Q: What does r2SCAN give for α-KNO3 in Pnma?
A: The computed band gap is 3.51 eV.